compound & symmetry & system & method & remark & result & expt. \\
\hline
Y₄FeRuNi₂ & No. 139 & - & DFT-r2SCAN & - & density of electronic states g(E) within roughly 0.4 eV on either side of the Fermi level 0.494 states/eV per atom & - \\
Ca₃In₆Bi₂Sb & No. 12 & - & SOGGA & - & density of electronic states g(E) within roughly 0.4 eV on either side of the Fermi level 0.440 states/eV per atom & - \\
CdSc₂Zn & No. 123 & - & r²SCAN+SOC & - & density of electronic states g(E) within roughly 0.4 eV on either side of the Fermi level 0.749 states/eV per atom & - \\
GeTiS₂Se₂ & No. 156 & - & DFT (LDA) & - & density of electronic states g(E) within roughly 0.4 eV on either side of the Fermi level 0.304 states/eV per atom & - \\
zincblende manganese monotelluride & - & - & DFT-PBEsol & - & density of electronic states g(E) within roughly 0.4 eV on either side of the Fermi level 0.683 states/eV per atom; degree of spin polarisation around EF -64.91 %; largest normal-mode wavenumber at the simulation cell's Brillouin-zone center 186.2 cm^-1; maximum atom-resolved spin moment 4.410 μB & MnTe (NiAs type, P63/mmc): ordered moment = 5 μB (for Mn) \\
Fe6Co4MnNi & C2/m & - & DFT-r2SCAN & - & density of electronic states g(E) within roughly 0.4 eV on either side of the Fermi level 0.546 states/eV per atom; degree of spin polarisation around EF -47.12 %; maximum atom-resolved spin moment 3.061 μB & - \\
SrMg₂PtSn & No. 42 & - & DFT-r2SCAN & - & density of electronic states g(E) within roughly 0.4 eV on either side of the Fermi level 0.482 states/eV per atom & - \\
Ti₃MoCuNi & No. 139 & - & BEEF-vdW & - & density of electronic states g(E) within roughly 0.4 eV on either side of the Fermi level 1.164 states/eV per atom & - \\
CaLa₂Co₂ & No. 10 & - & DFT (LDA) & - & density of electronic states g(E) within roughly 0.4 eV on either side of the Fermi level 1.408 states/eV per atom & - \\
Mg₂Al₅In & No. 21 & - & r²SCAN+rVV10+SOC & - & density of electronic states g(E) within roughly 0.4 eV on either side of the Fermi level 0.360 states/eV per atom; ΔH_mix relative to MgIn₃ (I4/mmm) and MgAl₃ (I4/mmm) 41.50 meV atom⁻¹ & - \\
SrCo3Ga2 & P6/mmm & - & vdW-DF & - & density of electronic states g(E) within roughly 0.4 eV on either side of the Fermi level 1.212 states/eV per atom; degree of spin polarisation around EF -54.31 %; maximum atom-resolved spin moment 0.724 μB & - \\
YNi₃Al₄ & No. 229 & - & LAK & - & density of electronic states g(E) within roughly 0.4 eV on either side of the Fermi level 0.853 states/eV per atom & - \\
Sc6Bi2SbS3 & C2/m & - & DFT (LDA) & - & density of electronic states g(E) within roughly 0.4 eV on either side of the Fermi level 0.523 states/eV per atom & - \\
Nb₄SiGe₃Se₄ & No. 121 & - & DFT-r2SCAN & - & density of electronic states g(E) within roughly 0.4 eV on either side of the Fermi level 0.422 states/eV per atom & - \\
Nb₈Ni₃Ru & No. 12 & - & optB88-vdW & - & density of electronic states g(E) within roughly 0.4 eV on either side of the Fermi level 0.997 states/eV per atom & - \\
Sc₆Sn₂SiTe₃ & No. 12 & under an applied pressure of 1.5 GPa & DFT-HSE06 & - & density of electronic states g(E) within roughly 0.4 eV on either side of the Fermi level 0.168 states/eV per atom & - \\
HfNb₃Ru₂Zn₂ & No. 107 & - & DFT-HSE06 & - & density of electronic states g(E) within roughly 0.4 eV on either side of the Fermi level 0.567 states/eV per atom; largest normal-mode wavenumber at the simulation cell's Brillouin-zone center 236.4 cm^-1 & - \\
BaMnNiSb₂ & No. 22 & - & DFT (LDA) & - & density of electronic states g(E) within roughly 0.4 eV on either side of the Fermi level 0.686 states/eV per atom; degree of spin polarisation around EF -6.57 %; maximum atom-resolved spin moment 3.150 μB & - \\
HfFe₃Al₂ & No. 65 & - & DFT-r2SCAN & doubtful: the cell isn't fully relaxed & density of electronic states g(E) within roughly 0.4 eV on either side of the Fermi level 0.655 states/eV per atom; degree of spin polarisation around EF -39.76 %; maximum atom-resolved spin moment 2.302 μB & - \\
Sr₃HfTi₂Pt₆ & No. 65 & - & OFR2 & - & density of electronic states g(E) within roughly 0.4 eV on either side of the Fermi level 0.609 states/eV per atom; ΔH_mix relative to SrHfPt₂ (P4/mmm) and SrTiPt₂ (P4/mmm) 3.831 meV atom⁻¹ & - \\
Hf₄TaW₃Si₄ & No. 121 & under biaxial strain of -0.75% in the (001) plane & HISS & - & density of electronic states g(E) within roughly 0.4 eV on either side of the Fermi level 0.337 states/eV per atom; E_strain 2.672 meV atom⁻¹; direction-averaged in-plane stress σip (positive for tension) -3.467 GPa & - \\
Pd₆CuAu₂Zn₃ & No. 65 & under an applied pressure of 20 GPa & BLYP & - & density of electronic states g(E) within roughly 0.4 eV on either side of the Fermi level 0.251 states/eV per atom & - \\
Pt₄Mg₃In₅ & No. 215 & - & OFR2 & - & density of electronic states g(E) within roughly 0.4 eV on either side of the Fermi level 0.444 states/eV per atom & - \\
aluminium monotelluride & No. 225 & - & DFT-PBEsol & - & density of electronic states g(E) within roughly 0.4 eV on either side of the Fermi level 0.381 states/eV per atom & - \\